Calculated properties

[PBEsol on HSE06 geometries] Si, substitutional cobalt atom, charge -2, spin 3/2, about Td symmetry, nucleus: Si with 4 Si at 2.35 to 2.36 Å, 5.94 Å from the atom with the most spin, mean of 12 alike (remark: sensitive to the k-mesh): net spin on the atom (in its Voronoi cell) = 0.020 electrons